First-principles data

According to r2SCAN, a Ga atom (bonded to 4 O; 2.77 Å from the defect) at an O vacancy holding one H (charge +1; as H on metal; the missing O was bonded to 2 Ga and 1 Zn; nearest metals Ga at 1.8 Å, Zn at 1.9 Å, Ga at 2.8 Å, Ga at 3.2 Å and In at 3.5 Å) in In-Ga-Zn oxide (amorphous, 10:1:1 metal atomic ratio) (remark: such values missed their lab check; a learned potential made the glass; the sign means little, as η is near 1) has a gallium-71 quadrupolar coupling C_Q of 17.6 MHz and an asymmetry η$_{Q}$ of the quadrupole coupling tensor of 0.91.

At the LAK on r²SCAN geometries level, an O atom (bonded to 3 Ga and 1 Zn; 3.19 Å from the defect) at interstitial H (charge -1; as H on metal; nearest metals Ga at 1.6 Å, Ga at 2.3 Å, Ga at 2.6 Å, Ga at 3.0 Å and Ga at 3.2 Å) in amorphous gallium zinc oxide with an atomic Ga:Zn ratio of 5:1 (remark: such values missed their lab check; a learned potential made the glass; usually not the lowest form at this charge) shows a C_Q(¹⁷O) of -1.81 MHz.

According to r²SCAN+rVV10//rev-vdW-DF2, Ir(acac)(CO)$_{2}$* on Ir(111) with 15.5 Zn per nm² preadsorbed (1.61 nm² cell, acac: acetylacetonate) (remark: the same calculation in rev-vdW-DF2 missed its lab check on clean surfaces; it binds differently on the clean surface) has a change in adsorption energy relative to the clean surface (positive = weaker binding) of 2.42 eV.

According to rev-vdW-DF2, AlH(CH$_{3}$)$_{2}$* → AlH(CH$_{3}$)* + CH$_{3}$* on Cp-precovered (3.7 nm⁻²) Al/Ni-terminated NiAl(110) (cell cross-section 1.64 nm^2) (remark: this method missed its lab check on clean surfaces' barriers; the barrier may be far too high, as the path may not begin at the reactant's lowest pose) has an E$_{a}$ of the reverse step, with the products adsorbed apart as the reference of 0.24 eV.

At the r²SCAN+rVV10 level, the band of the symmetric Hf-O stretch of OH bonded to Hf (mixed with the motion of the slab's own bonds; one mode per cell) at the reacting site before the step O-H* + O-Hf(OH)3* → (O)2Hf(OH)2* + H2O (earlier: HfCl4 binds at O-H and loses Cl as HCl, then H2O replaces the grafted group's Cl with OH, releasing HCl (three times)) on amorphous SiO2 with 4.1 OH per nm² (1.5 nm² cell) (remark: not checked against measurements; one small patch, and a learned potential made the glass; less sure, as it couples to atoms that were held) shows a per-cell infrared absorption intensity for light polarized normal to the surface of 0.6 km/mol.

According to r²SCAN+rVV10//rev-vdW-DF2, loss of H from Mo((CH$_{3}$)$_{3}$CN)2(NH$_{3}$)* to give Mo((CH$_{3}$)$_{3}$CN)2(NH$_{2}$)* + H* on Mo/N-terminated β-Mo$_{2}$N(001) (remark: the same calculation in rev-vdW-DF2 missed its lab check; the program warned about an electronic state) has an activation energy (E$_{a}$) relative to the adsorbed reactant state of 0.95 eV.

According to HSE06, Nb on Hf's site next to Sn on Hf's site in monoclinic HfO2 in P21/c (in its lowest form at each charge) (remark: the supercell may bias an open shell's anisotropy; not checked against measurements) has a slope of the defect formation energy versus biaxial strain in the (001) plane (tensile positive) for charge state 0 of 70 meV/% and a strain coefficient of the formation energy for uniaxial stress along [100], tension positive, charge state q = 0 of 13 meV/%.

According to optB88-vdW//rev-vdW-DF2, the elementary step CCCC* → CCC* + C* on CoAl(110) with mixed Al/Co termination (remark: not checked against measurements; the program warned about an electronic state) has a surface reaction energy ΔE, each adsorbate in its own cell of -0.02 eV.

According to r2SCAN, an In atom (bonded to 5 O; 3.07 Å from the defect) at interstitial H (charge +1; as a hydroxyl; nearest metals Ga at 2.4 Å, Ga at 2.4 Å, Ga at 2.7 Å, In at 3.1 Å and Ga at 3.1 Å) in In-Ga-Zn oxide (amorphous, 1:4:1 metal atomic ratio) (remark: not checked against measurements; a learned potential made the glass; without the cell's charged background, about 0.2 eV higher per unit of positive charge; with the core hole its sign may differ) has an In 1s BE shift (initial state only) vs. mean In BE of the defect-free film of 0.22 eV and an initial-state In 1s core-level shift (CLS) from the same atom's binding energy in the pristine structure of 0.23 eV.

At the HISS level, the P-vacancy pair ($\mathrm{P_{N}}$–$\mathrm{v_{N}}$) in wurtzite gallium nitride in P6$_{3}$mc, #186 (total magnetization (μB): 0 for q = +1, 1 for q = 0, metastable minimum for q = +1) shows a ΔQ in the one-dimensional configuration coordinate diagram (+1/0) of 3.09 amu^½ Å and a max. atomic displacement, +1/0 of 0.20 Å.

At the r2SCAN level, an N dangling bond (backed by two Si and one Ga) with S in place of the N near the interface of Si3N4 on the polar faces of GaN (1.4 Å into the amorphous Si3N4 from interface 1, the Ga face, (0001), of GaN against Si3N4) (remark: one site in one model; shallow levels aren't counted) shows a charge state stable throughout the band gap of GaN of 0.00 e.

According to LAK on r²SCAN geometries, an In atom (bonded to 6 O; 3.51 Å from the defect) at an O vacancy holding one H (charge -1; as H on metal; the missing O was bonded to 2 In and 1 Ga; nearest metals Ga at 1.9 Å, In at 2.1 Å, In at 2.3 Å, In at 3.2 Å and Ga at 3.3 Å) in amorphous indium gallium oxide with an atomic In:Ga ratio of 2:1 (remark: such values missed their lab check, which had only other elements; a learned potential made the glass; metals trap two of the electrons, and in HSE06 such forms are almost never as stable as charge +1) has a QCC C_Q for In-115 of 259 MHz.